- potassium lanthanum ruthenium oxide (KLaRu₂O₆) (Amm2, orthorhombic), (001) biaxial strain, ε = +3.6%: r2SCAN lowest zone-center optical phonon frequency (negative if imaginary) 96.27 1/cm
- titanium tantalum vanadium silicide (Ti₂TaVSi₄) (Pmmm, orthorhombic): PBEsol lowest zone-center optical phonon frequency (negative if imaginary) 62.97 1/cm
- cesium lithium oxide (CsLiO) (Cmcm, orthorhombic): MACE-MPA-0 (machine-learned potential) (remark: doubtful: it relaxed to a cell whose proportions differ from the given one's by over 8%) lowest zone-center optical phonon frequency (negative if imaginary) 42.75 1/cm
- cesium tin fluoride (Cs₂SnF₆) (Fm3̄m, cubic): PBEsol lowest zone-center optical phonon frequency (negative if imaginary) 31.50 1/cm, mean electronic dielectric constant ε∞ 2.134, orientationally averaged refractive index in the long-wavelength limit 1.461, signed birefringence (nε − nω) 0.000
- SnSiO4 (P321): MACE-MPA-0 (machine-learned potential) lowest zone-center optical phonon frequency (negative if imaginary) -86.11 1/cm
- Au4AgPdSn6 (P3m1): PET-OMat-S (machine-learned potential) lowest zone-center optical phonon frequency (negative if imaginary) 26.29 1/cm
- ordered Cd₀.₅Hg₀.₅Te (P3m1, trigonal), +0.5% uniaxial strain parallel to [112̄0]: PBEsol lowest zone-center optical phonon frequency (negative if imaginary) 22.21 1/cm
- ordered ZnSe₀.₅Te₀.₅ (R3m, rhombohedral), (0001) biaxial strain, ε = +1.5%: PBEsol+D3(BJ) lowest zone-center optical phonon frequency (negative if imaginary) 43.41 1/cm
- magnesium zinc oxide (Mg₂ZnO₃) (P3̄m1, trigonal), -0.5% uniaxial strain parallel to [0001]: PBEsol lowest zone-center optical phonon frequency (negative if imaginary) 144.8 1/cm, mean electronic dielectric constant ε∞ 3.714, orientationally averaged refractive index in the long-wavelength limit 1.927, signed birefringence (nε − nω) -0.023
- B2 MgAu, (111) biaxial strain, ε = -3%: EAM (force field) lowest zone-center optical phonon frequency (negative if imaginary) 239.4 1/cm
- tin sulfide (SnS₂), ultrathin sheet, +2% uniaxial strain along the shortest lattice vector: PBE lowest zone-center optical phonon frequency (negative if imaginary) 182.2 1/cm
- tin hydride (SnH) (P4₂/mmc, tetragonal): PBEsol lowest zone-center optical phonon frequency (negative if imaginary) -415.3 1/cm
- ordered TlCl₀.₅I₀.₅ (R3̄m, rhombohedral): LDA lowest zone-center optical phonon frequency (negative if imaginary) 40.71 1/cm
- strontium titanium nickel phosphide (SrTiNi₂P₂) (R3m, rhombohedral): PET-OMat-S (machine-learned potential) lowest zone-center optical phonon frequency (negative if imaginary) 73.80 1/cm
- Na₆SiTe (P6̄m2, hexagonal): PET-OMat-S (machine-learned potential) lowest zone-center optical phonon frequency (negative if imaginary) 30.54 1/cm
- ordered CuAl₀.₅Ga₀.₅O₂ (P3̄m1, trigonal): PBEsol lowest zone-center optical phonon frequency (negative if imaginary) 61.22 1/cm, mean electronic dielectric constant ε∞ 5.787, orientationally averaged refractive index in the long-wavelength limit 2.406, signed birefringence (nε − nω) -0.320
- WMoS4, sheet, +3% uniaxial strain in its plane, at right angles to a shortest lattice vector: PET-OMat-S (machine-learned potential) lowest zone-center optical phonon frequency (negative if imaginary) 139.2 1/cm
- epsilon-CoSi, (111) biaxial strain, ε = +0.8%: PET-OMat-S+D3(BJ) (machine-learned potential) lowest zone-center optical phonon frequency (negative if imaginary) 193.0 1/cm
- As (Cmce, orthorhombic): LDA lowest zone-center optical phonon frequency (negative if imaginary) 21.04 1/cm
- niobium sulfide (NbS₂), ultrathin sheet: MACE-MPA-0 (machine-learned potential) lowest zone-center optical phonon frequency (negative if imaginary) 182.4 1/cm
- Li2Pd3SeO8 (R-3m): SevenNet-l3i5 (machine-learned potential) lowest zone-center optical phonon frequency (negative if imaginary) -225.9 1/cm
- In₂BAl₃N₆ (Cm, monoclinic): SevenNet-0 (machine-learned potential) lowest zone-center optical phonon frequency (negative if imaginary) -432.4 1/cm
- BN (Fmm2): rVV10 lowest zone-center optical phonon frequency (negative if imaginary) 750.0 1/cm
- SnSb (P6/mmm), at 1.5 GPa: r2SCAN lowest zone-center optical phonon frequency (negative if imaginary) 31.14 1/cm